{"compound": "monoclinic potassium vanadium bromide (K2VBr6)", "space_group": "C2/m, #12", "system": "(110) surface plane, 11.7 Å film", "method": "HSE06", "ionization energy [eV]": 7.09}
{"compound": "tetragonal BaLaS2F (100) surface", "space_group": "P4/nmm, #129", "system": "8.3 Å film", "method": "r2SCAN+SOC", "ionization energy [eV]": 5.24}